Zn3Cr3O8 (space group R-3m)
functional: r2SCAN+U
electrons per atom (filled shells, Zn 3d): 9.9
band centre from the Fermi level (filled shells, Zn 3d): -5.21 eV
electrons per atom (filled shells, Cr 3d): 4.0
band centre from the Fermi level (filled shells, Cr 3d): -2.64 eV
electrons per atom (filled shells, O 2p): 5.1
band centre from the Fermi level (filled shells, O 2p): -3.82 eV

Cu3TaTeSe2S (space group Cm)
functional: r2SCAN shifted to the HSE06 gap
theoretical onset above band gap: 0.66 eV
onset of direct absorption at 10 per μm: 3.03 eV
direct absorption at 589 nm: 0.00 per μm
efficiency of an ideal solar cell 0.5 μm thick by direct absorption: 4.7 %

Au5In (space group R32)
functional: r2SCAN
mean Bader basin volume (Au): 18.6 Å³
mean Bader basin volume (In): 15.2 Å³

CsZrPS5 (space group P-1)
functional: r2SCAN+SOC
valence spin splitting: 0.00 meV
valence spin splitting coefficient α: 0.00 eV Å
conduction spin splitting: 0.00 meV
conduction spin splitting coefficient α: 0.00 eV Å

BaSnP (space group P4/nmm)
functional: r2SCAN+rVV10
mean Bader basin volume (Ba): 27.7 Å³
mean Bader basin volume (Sn): 33.0 Å³
mean Bader basin volume (P): 35.7 Å³

CsLaIn2Br6 (space group R3)
functional: r2SCAN+rVV10 shifted to the HSE06 gap
refractive index at long wavelengths: 1.94
electronic permittivity: 3.75
refractive index at 589 nm: 2.01
birefringence at long wavelengths: 0.024
birefringence at 589 nm: 0.029
Abbe number: 17

Ca4NiGa3 (space group Pmm2)
functional: r2SCAN
nearest neighbours (Ni–Ga): 2.38 Å
nearest neighbours (Ga–Ga): 2.62 Å
nearest neighbours (Ca–Ni): 2.91 Å
nearest neighbours (Ca–Ga): 3.02 Å

SrCaAl (space group Cmcm)
functional: r2SCAN
volume: 38.2 Å³/atom